Simulation summary

Crystal; Symmetry; Case; Functional; Bulk modulus B0 [GPa]; lab value
CsTl2I3; P-3m1; -; PET-OMAD-S (machine-learned potential); 14; -
ordered GaP0.8Sb0.2; Imm2; -; PET-MAD-S 1.6 (machine-learned potential); 71; -
AgGa2SbTe2; I-4m2; -; SevenNet-0 (machine-learned potential); 38; -
ordered InP0.8As0.2; I-4m2; -; PET-OMAD-S+D3(BJ) (machine-learned potential); 67; -
ordered Rb2S0.5Se0.5; P4/mmm; -; HSE03+SOC; 16; -
CuHg2GaTeS3; Cm; -; GGA-PBEsol; 63; -
Ga3AlP2As2; Cmm2; -; r²SCAN; 82; -
bcc vanadium metal; -; started as bcc; r²SCAN; 194; bulk modulus = 155.57 GPa (cubic, 298 K)
CsIrSe2; P63/mmc; -; optB88-vdW; 59; -
Mg6Ga3SiGe2; C2; -; PET-OMat-S (machine-learned potential); 52; -
distrontium germanide (Sr2Ge); Fm-3m; -; SevenNet-0 (machine-learned potential); 24; -
CsRbV2N4; F-43m; -; rev-vdW-DF2; 108; -